Crystal	Symmetry	System	Theory	Remark	Result
Al₂SiO₅-on-GaN heterostructure with (0001) substrate orientation	-	N atom (bonded to 1 Ge at 1.80 Å and 3 Ga at 2.00 to 2.08 Å; bonded to the added Ge; 1.5 Å into the GaN from the interface at the Ga face (0001) of GaN) at a Ga dangling bond (backed by three N) with Ge in place of the Ga (charge +2; 1.3 Å into the GaN from the interface at the Ga face (0001) of GaN) in a stack	PBEsol ΔSCF on HSE06 geometries	atoms' shifts narrowly missed their lab check; one small model of the interface	N 1s binding energy minus its average over interior sites of the GaN without the defect 1.69 eV; initial-state N 1s CLS vs. the mean line of the defect-free GaN interior 1.75 eV; final-state shift ΔE_fin(N 1s) relative to the defect-free GaN interior mean -0.06 eV
bare diamond(100), with symmetric dimers (2×1)	-	N atom (in C8H23HfN4; bonded to 2 C and Hf, and to C of the surface) of reacted Hf(NMe2)4 (split into C8H23HfN4 (on C) and H (on C)), adsorption density 0.99 nm⁻²	PBEsol ΔSCF on r2SCAN+rVV10 geometries	not checked against measurements; other products may be lower	N 1s core-level shift with respect to N bound to 2 C and Hf in gas-phase Hf(NMe2)4 1.82 eV
monoclinic HfO₂(1̄11) fluorinated to 18.3 F atoms/nm²	-	N atom (bonded to 3 Si) of intact adsorbed trisilylamine, adsorption density 0.76 nm⁻²	r2SCAN ΔSCF on r2SCAN+rVV10 geometries	not checked against measurements; the surface is metastable, as it has a lower form; a bond of the surface opens	ΔBE(N 1s) vs. gas-phase SiH₃(NSi₂H₆) (reference N bonded to 3 Si) -0.16 eV; N 1s XPS shift due to initial-state effects, relative to N with 3 bonded Si neighbors in SiH₃(NSi₂H₆) vapor 0.83 eV; core-hole screening part of the N 1s CLS relative to N coordinated to 3 Si in an isolated SiH₃(NSi₂H₆) molecule -0.99 eV
OH-terminated amorphous Al₂O₃ (7.2 OH nm⁻²)	-	N atom (bonded to C and W) of intact adsorbed W(NtBu)2(NMe2)2, adsorption density 0.45 nm⁻²	r2SCAN ΔSCF on r2SCAN+rVV10 geometries	not checked against measurements; one small patch, and a learned potential made the glass; the surface is metastable, as it has a lower form; at best metastable, as a reacted form is lower	core-level N 1s binding-energy shift (relative to N bonded to C and W in gaseous W(NtBu)2(NMe2)2) 0.69 eV; initial-state part of the N 1s shift (relative to N bonded to C and W in gaseous W(NtBu)2(NMe2)2) 1.28 eV; final-state (screening) part of the N 1s shift (relative to N bonded to C and W in gaseous W(NtBu)2(NMe2)2) -0.59 eV
α-cristobalite SiO2(101) with 4.9 single silanols per nm²	-	N atom (in C10H24N3O3W; bonded to C and W; one of 2 alike) of the adsorbed product of the step O-W(NtBu)2(NMe2)* + O3 → O-W(NtBu)2(NMeCH2-OOOH)* (earlier: W(NtBu)2(NMe2)2 binds at O-H and loses NMe2 as HNMe2), coverage 0.61 per nm²	PBEsol ΔSCF on r2SCAN+rVV10 geometries	not checked against measurements; the product may have lower forms	core-level N 1s binding-energy shift (relative to N bonded to C and W in gaseous W(NtBu)2(NMe2)2) 0.74 eV
fully oxygen-covered TiN(111), with the O adatoms extending the N sublattice and a third of them carrying H	-	N atom (in C8H27HfN4; bonded to H, 2 C and Hf; donating an H bond to O; one of 3 alike) of reacted Hf(NMe2)4 (turned into C8H27HfN4 (with H3 from the slab, on O)), adsorption density 0.62 nm⁻²	RPBE ΔSCF on r2SCAN+rVV10 geometries	not checked against measurements; an idealized termination; other products may be lower; the hole is probably overscreened in this small cell	vacuum-referenced N 1s binding-energy shift (work function of the adsorbate-free surface added) vs. N bonded to 2 C and Hf in gas-phase tetrakis(dimethylamino)hafnium 1.41 eV
β-silicon nitride	-	gold at the silicon position, charge -3, atom: N with 2 Si at 1.67 to 1.71 Å and 1 Au at 2.05 Å, 2.1 Å from the defect	r2SCAN ΔSCF	such values missed their lab check	N 1s binding energy shift with respect to the corresponding site in the pristine bulk -2.77 eV; N 1s XPS chemical shift vs. the mean of all nitrogen sites in the defect-free crystal -2.67 eV; N 1s BE shift due to initial-state effects, relative to the same lattice site in the pristine bulk -2.32 eV; ΔEB(N 1s) due to final-state effects (vs. the same site in the pristine host) -0.45 eV
distorted, bare (100) slab of cubic TaN	-	N atom (bonded to 2 C and Si, and to Ta of the surface; one of 2 alike) of intact adsorbed SiH(NMe2)3, adsorption density 0.65 nm⁻²	r2SCAN ΔSCF on r2SCAN+rVV10 geometries	not checked against measurements; the thin slab distorts; the surface is metastable, as it has a lower form; the slab is probably too thin, so it may be 0.4 eV off; the hole is probably overscreened in this small cell	EB(N 1s) + Φ(adsorbate-free surface) − EB(N 1s, N bonded to 2 C and Si in gas-phase SiH(NMe2)3) -0.93 eV; final-state (screening) part of the N 1s shift (relative to N bonded to 2 C and Si in gaseous SiH(NMe2)3, after adding the adsorbate-free surface's work function) -2.36 eV
wurtzite AlN	P63mc	Zr on Al's site next to interstitial H, charge 0, atom: N with 4 Al at 1.91 to 1.95 Å and 1 Zr at 2.92 Å, 2.9 Å from the defect	PBEsol ΔSCF on r2SCAN geometries	such values missed their lab check	ΔEB(N 1s) relative to the perfect crystal 0.33 eV
F-covered Si(100)-p(2×1) with all dimers doubly occupied (one F per dimer Si)	-	N atom (in C8H24N4Zr; bonded to 2 C and Zr; one of 2 alike) of reacted Zr(NMe2)4 (split into C4H12F2N2Zr (with F2 from the slab, with no bond to the surface) and 2 × C2H6N (on Si)), adsorption density 0.85 nm⁻²	r2SCAN ΔSCF on r2SCAN+rVV10 geometries	not checked against measurements; other products may be lower	ΔBE(N 1s) relative to N bound to 2 C and Zr in Zr(NMe2)4(g) 0.28 eV; initial-state effect on the N 1s XPS shift from N bound to 2 C and Zr in the free Zr(NMe2)4 molecule 1.30 eV; ΔEFS(N 1s) relative to N bonded to 2 C and Zr in gaseous Zr(NMe2)4 -1.02 eV
4H-silicon carbide	-	nitrogen at the carbon position paired with a silicon antisite on the carbon site, 4H polytype, charge +1, on the C site with 4 Si at 1.89 Å and the C site with 4 Si at 1.88 to 1.90 Å, atom: N with 4 Si at 1.88 to 1.92 Å, part of the defect	PBEsol ΔSCF on r2SCAN geometries	such values missed their lab check	N 1s core-level binding energy shift relative to substitutional N on the C site in charge state +1 -0.06 eV
slab of Al₀.₂₅Ga₀.₇₅N with Si₃N₄-covered polar faces	-	N atom (bonded to 2 Si at 1.73 to 1.76 Å and 1 Al at 1.95 Å; 0.0 Å from the defect's centre; 1.1 Å into the amorphous Si3N4 from the interface at the metal face (0001) of Al0.25Ga0.75N) at an N dangling bond (backed by two Si and one Al) (charge 0; spin moment 1 μB; 1.1 Å into the amorphous Si3N4 from the interface at the metal face (0001) of Al0.25Ga0.75N) in a stack	HSE06 ΔSCF	atoms' shifts narrowly missed their lab check; one small model of the interface; the mean of any spin-split line; the carrier is trapped on other atoms nearby; includes this model's interface dipole	N 1s binding energy minus its average over interior sites of the Al₀.₂₅Ga₀.₇₅N without the defect -0.56 eV
clean Mo(110) surface	-	N atom (in C2H6N; bonded to 2 C, and to 2 Mo of the surface) of the adsorbed product of the step Ta(NMe2)5 → Ta(NMe2)4* + NMe2*, adsorption density 0.89 nm⁻²	RPBE ΔSCF on r2SCAN+rVV10 geometries	not checked against measurements; the product may have lower forms	core-level N 1s binding-energy shift (relative to N bonded to 2 C and Ta in gaseous Ta(NMe2)5, a mean over 5 such atoms, after adding the adsorbate-free surface's work function) 0.24 eV
bare anatase TiO2(101)	-	N atom (bonded to 3 F, and to Ti of the surface) of intact adsorbed NF3, coverage 0.86 per nm²	PBEsol ΔSCF on r2SCAN+rVV10 geometries	not checked against measurements; at best metastable, as a reacted form is lower; less sure, as electrons probably drifted into a level that the hole pulls down	ΔBE(N 1s) vs. gas-phase NF₃ (reference N bonded to 3 F) -1.10 eV
hydroxylated monoclinic ZrO2(-111), with 4.5 bridging OH per nm²	-	N atom (bonded to 3 F, and to Zr of the surface) of intact adsorbed NF3, coverage 0.75 per nm²	PBEsol ΔSCF on r2SCAN+rVV10 geometries	not checked against measurements; at best metastable, as a reacted form is lower; less sure, as electrons probably drifted into a level that the hole pulls down; functionals disagree widely	ΔBE(N 1s) vs. gas-phase NF₃ (reference N bonded to 3 F) -2.24 eV
orthorhombic Hf₀.₅Zr₀.₅O₂ slab between the (111) surfaces of two TiN electrodes	-	N atom (bonded to 4 Ti at 1.85 to 2.42 Å; 2.2 Å from the defect's centre; 0.4 Å into the electrode from the electrode's outer plane that the polarization points towards) at interstitial O (2.6 Å into the electrode from the electrode's outer plane that the polarization points towards) in a stack	LAK ΔSCF on r2SCAN geometries	atoms' shifts narrowly missed their lab check; one small model of the interface; a lower structure may be missing; the stack's own moments are left out	defect-induced shift in the N 1s binding energy of the same atom -1.23 eV
amorphous HfO2 between TaN(001) electrodes with 4.8 more O per nm²	-	N atom (bonded to 5 Ta at 2.02 to 2.32 Å; 2.3 Å from the defect's centre; 1.4 Å into the electrode from the electrode's outer plane) at interstitial O (3.2 Å into the electrode from the electrode's outer plane) in a stack	PBEsol ΔSCF on r2SCAN geometries	atoms' shifts narrowly missed their lab check; one small model of the interface; the stack has a lower, rebuilt form; includes a wider rearrangement of the stack	defect-induced shift in the N 1s binding energy of the same atom -1.05 eV; initial-state part of the defect-induced N 1s BE shift (same atom, with vs. without the defect) -1.11 eV; contribution of final-state screening to the nitrogen 1s XPS shift compared with the same atom without the defect 0.06 eV
(0001) face of ruthenium with 25% of its hcp hollows filled by oxygen in a 2×2 superstructure	-	N atom (bonded to 2 C and Si) of intact adsorbed SiH2(NEt2)2, adsorption density 0.57 nm⁻²	RPBE ΔSCF on r2SCAN+rVV10 geometries	not checked against measurements; partly dissociated, with a bond stretched by over 18%; at best metastable, as a reacted form is lower; a bond of the surface opens	core-level N 1s binding-energy shift (relative to N bonded to 2 C and Si in gaseous SiH2(NEt2)2, after adding the adsorbate-free surface's work function) -0.31 eV
OH-terminated amorphous InGaZnO₄ (6.9 OH nm⁻²)	-	N atom (in C12H33N4Zr; bonded to 2 C and Zr, and to Ga of the surface) of reacted Zr(NEtMe)4 (turned into C12H33N4Zr (with H from the slab, on Ga and O)), adsorption density 0.43 nm⁻²	r2SCAN ΔSCF on r2SCAN+rVV10 geometries	not checked against measurements; one small patch, and a learned potential made the glass; the surface is metastable, as it has a lower form; other products may be lower	N 1s BE shift (ref. N bonded to 2 C and Zr in TEMAZ gas) 0.34 eV; initial-state part of the N 1s shift (relative to N bonded to 2 C and Zr in gaseous Zr(NEtMe)4) 1.12 eV; final-state (screening) part of the N 1s shift (relative to N bonded to 2 C and Zr in gaseous Zr(NEtMe)4) -0.78 eV
clean (010)-oriented NiSi surface (Pnma convention, b shorter than a and c)	-	N atom (bonded to 2 C and Zr, and to Si of the surface; one of 2 alike) of intact adsorbed Zr(NMe2)4, adsorption density 0.44 nm⁻²	RPBE ΔSCF on r2SCAN+rVV10 geometries	not checked against measurements; the thin slab distorts; the surface is metastable, as it has a lower form; partly dissociated, with a bond stretched by over 18%	N 1s binding energy plus the adsorbate-free surface's work function, minus the 1s binding energy of N bonded to 2 C and Zr in gas-phase Zr(NMe2)4 0.76 eV
HZO (HfZrO₄)	Pc, monoclinic	nitrogen at the oxygen position paired with titanium at the hafnium position, polar orthorhombic phase, Hf and Zr in alternate (001) planes, charge -1, on the O site with 2 Hf at 2.12 to 2.24 Å and 2 Zr at 2.15 to 2.26 Å, atom: N with 1 Ti at 1.90 Å, 2 Zr at 2.15 to 2.26 Å and 1 Hf at 2.23 Å, part of the defect	HSE06 ΔSCF on r2SCAN geometries	such values missed their lab check	N 1s core-level binding energy shift relative to substitutional N on the O site in charge state -1 0.31 eV
wurtzite gallium nitride	P6₃mc, hexagonal	aluminum at the gallium position paired with scandium at the gallium position, charge 0, atom: N with 1 Al at 1.88 Å, 2 Ga at 1.94 Å and 1 Sc at 2.07 Å, 1.9 Å from the defect	PBEsol ΔSCF on r2SCAN geometries	such values missed their lab check	ΔEB(N 1s) relative to the perfect crystal -0.50 eV
Al₀.₂₅Ga₀.₇₅N/GaN(0001) with the Al₀.₂₅Ga₀.₇₅N coherently strained to the substrate	-	N atom (bonded to 1 Al at 1.89 Å and 3 Ga at 1.93 to 1.98 Å; 3.2 Å from the defect's centre; 1.0 Å into the Al0.25Ga0.75N from the interface at the Ga face (0001) of GaN) at an N vacancy (charge -1; 1.0 Å into the Al0.25Ga0.75N from the interface at the Ga face (0001) of GaN) in a stack	r2SCAN ΔSCF on HSE06 geometries	atoms' shifts narrowly missed their lab check; one small model of the interface; the alloy is an ordered stand-in; includes this model's interface dipole	N 1s binding energy minus its average over interior sites of the GaN without the defect -0.63 eV
zinc-blende GaAs	F-43m	Mg on Ga's site next to N on As's site, charge -1, atom: N with 3 Ga at 2.02 Å and 1 Mg at 2.12 Å, part of the defect	PBEsol ΔSCF on r2SCAN geometries	such values missed their lab check; one k-point can split like atoms by about 0.3 eV	N 1s core-level binding energy shift relative to substitutional N on the As site in charge state 0 -0.63 eV
OH-terminated amorphous Ta₂O₅ (4.7 OH nm⁻²)	-	N atom (in C6H16HfN2; bonded to 2 C and Hf; one of 2 alike) of the adsorbed product of the step O-H* + O-Hf(NEtMe)3* → (O)2Hf(NEtMe)2* + HNEtMe (earlier: Hf(NEtMe)4 binds at O-H and loses NEtMe as HNEtMe), adsorption density 0.79 nm⁻²	PBEsol ΔSCF on r2SCAN+rVV10 geometries	not checked against measurements; one small patch, and a learned potential made the glass; the surface is metastable, as it has a lower form; the product may have lower forms	N 1s BE shift with respect to N attached to 2 C and one Hf in gas-phase tetrakis(ethylmethylamino)hafnium -0.35 eV
clean Ti(0001) surface	-	N atom (in H3N2; bonded to H and N, and to 3 Ti of the surface) of the adsorbed product of the step N2H4 → NHNH2* + H* (N2H4 dissociates at a bond to H), adsorption density 0.84 nm⁻²	r2SCAN ΔSCF on r2SCAN+rVV10 geometries	not checked against measurements; the product may have lower forms	vacuum-referenced N 1s binding-energy shift (work function of the adsorbate-free surface added) vs. gas-phase N₂H₄ (N bonded to 2 H and N) -2.19 eV; N 1s BE shift due to initial-state effects (reference: N attached to 2 H and one other N in an isolated N₂H₄ molecule, after addition of the work function of the surface without adsorbate) 1.85 eV; final-state part of ΔBE(N 1s) vs. N bonded to 2 H and N in N₂H₄(g) (work function Φ of the adsorbate-free surface added) -4.04 eV
Si3N4 on Si(001)	-	N atom (bonded to 2 Si at 1.66 to 1.67 Å with an angle of 128°; 2.5 Å from the defect's centre; 0.3 Å into the amorphous Si3N4 from the interface) at interstitial H (charge -1; 0.8 Å into the Si from the interface) in a stack	PBEsol ΔSCF on HSE06 geometries	atoms' shifts narrowly missed their lab check; one small model of the interface	N 1s CLS vs. mean BE inside defect-free a-Si₃N₄ -2.27 eV; initial-state part of ΔEB(N 1s) w.r.t. the mean EB of interior sites in amorphous Si₃N₄ with the defect absent -1.68 eV; N 1s binding energy shift arising from final-state effects, relative to the average line inside the amorphous Si₃N₄ in the absence of the defect -0.59 eV
(111)-oriented CoSi₂ with a bare surface ending in the atomic planes Si, Co, Si	-	N atom (bonded to N and C, and to Si of the surface) of intact adsorbed benzotriazole, adsorption density 0.91 nm⁻²	RPBE ΔSCF on r2SCAN+rVV10 geometries	not checked against measurements	core-level N 1s binding-energy shift (relative to N bonded to N and C in gaseous benzotriazole, after adding the adsorbate-free surface's work function) -0.03 eV
rhombohedral LaAlO3	R-3c	N on O's site next to a vacancy of O, charge -1, atom: N with 2 Al at 1.89 to 1.91 Å and 4 La at 2.51 to 2.71 Å, part of the defect	PBEsol ΔSCF on r2SCAN geometries	such values missed their lab check	N 1s core-level binding energy shift relative to substitutional N on the O site in charge state -1 0.11 eV
zirconium silicate (ZrSiO₄)	I4₁/amd, tetragonal	nitrogen at the oxygen position paired with nitrogen at the oxygen position, charge 0, atom: N with 1 N at 1.52 Å, 1 Si at 1.74 Å and 2 Zr at 2.24 to 2.27 Å, part of the defect	HSE06 ΔSCF on r2SCAN geometries	such values missed their lab check	N 1s core-level binding energy shift relative to substitutional N on the O site in charge state -1 2.85 eV
Ge(100)-(2×1) with every dimer capped by one OH and one H, the OH groups aligned on one side of the row	-	N atom (in C8H24N4Ta; bonded to 2 C and Ta; one of 4 alike) of the adsorbed product of the step O-H* + Ta(NMe2)5 → O-Ta(NMe2)4* + HNMe2, adsorption density 0.78 nm⁻²	r2SCAN ΔSCF on r2SCAN+rVV10 geometries	not checked against measurements; the product may have lower forms	core-level N 1s binding-energy shift relative to N bonded to 2 C and Ta in gaseous Ta(NMe2)5, a mean over 5 such atoms -0.39 eV; initial-state N 1s chemical shift relative to N bonded to 2 C and Ta in gaseous PDMAT, averaged over 5 such sites 0.74 eV; core-hole screening contribution to the nitrogen 1s shift relative to N bonded to 2 C and Ta in gaseous Ta(NMe2)5, mean of 5 such atoms -1.13 eV
nitrided SiO₂ on (001) silicon	-	N atom (bonded to 3 Si at 1.73 to 1.77 Å; 2.8 Å from the defect's centre; 0.3 Å into the amorphous SiO2 from the interface) at a regular Si-Si bond with added S (charge 0; 0.9 Å into the Si from the interface) in a stack	r2SCAN ΔSCF on HSE06 geometries	atoms' shifts narrowly missed their lab check; one small model of the interface	defect-induced shift in the N 1s binding energy of the same atom -0.12 eV